DFT results

| crystal | space group | system | functional | E$_{vac}$ − E$_{VBM}$ [eV] |
|---|---|---|---|---|
| manganese disulfide(001) slab | No. 11 | - | r2SCAN+rVV10 | 5.97 |
| BaSr$_{5}$O$_{6}$ (barium strontium oxide) | No. 12 | (131) face | r2SCAN | 3.56 |
| CaReSiO$_{5}$(100) slab | No. 15 | - | r2SCAN | 4.37 |
| ZrSe$_{2}$S(001) slab | No. 11 | - | r2SCAN+rVV10 | 5.54 |